Calculated properties

Calculations on a chemically disordered alloy of CaSn0.75Ru0.25O3 (Pnma) with r2SCAN yield a mixing energy of 16.7 meV/atom, an interaction parameter of 0.445 eV per shared site, a net spin moment of 0.10 μB/atom, a density of 5.54 g/cm³ and a volume above Vegard's law of 0.2 %. Calculations on Li incorporated on the Mg sublattice (LiMg) in La2MgNiO6 (R-3) with HSE06 yield a transition level above valence band (+1/-1) of 0.47 eV and a transition level below conduction band (+1/-1) of 2.21 eV. Calculations on interstitial O in SI2O6 (C2/c) (in equilibrium with the phases into which the crystal would decompose) with r²SCAN+rVV10 with HSE06 band edges (remark: further charges may be stable) yield a formation energy with Fermi level in mid gap of 0.34 eV. With r²SCAN with HSE06 band edges, we obtain for Zn on the Ba site (ZnBa) in BaZn2(AsO4)2 (P21/c) an emission width at 300 K (electron capture at charge +1) of 0.70 eV. With r2SCAN, we obtain for a neutral Pd monovacancy (VPd) in rutile-type PdF2 (P42/mnm) (Pd-rich chemical potentials) a formation energy of 2.16 eV. With HSE06, we obtain for a chemically disordered alloy of Bi0.733Sb1.267Te3 (R-3m) a gaps to the conduction edge at other points (near k = (0, 0.07, 1.04)) of 0.72 eV, a gaps to the conduction edge at other points (zone-boundary point k = (0.5, 0, 0.5)) of 0.83 eV, a gaps to the conduction edge at other points (near k = (0.07, 0.07, 0)) of 0.83 eV and a gaps to the conduction edge at other points (near k = (0.23, 0, 0.8)) of 0.93 eV. Calculations on a Bi monovacancy (VBi) in Sr2Bi2O7 (Imma) (4d site at (0.25, 0.25, 0.75), in equilibrium with the decomposition phases) with r²SCAN with HSE06 band edges (remark: further charges may be stable) yield a formation energy with Fermi level in mid gap of 3.41 eV. With HSE06, we obtain for F incorporated on the S sublattice (FS) in Al4(P2S6)3 (C2) (Wyckoff 4c, x = 0.08, y = 0.02, z = 0.76) a transition level above valence band (+1/-1) of 1.35 eV and a transition level below conduction band (+1/-1) of 1.86 eV.